{"formula": "Cu8Ag", "sg": "I4/mmm", "xc": "DFT-r2SCAN", "nearest neighbours (Cu–Cu) [Å]": 2.51, "nearest neighbours (Ag–Ag) [Å]": 2.62}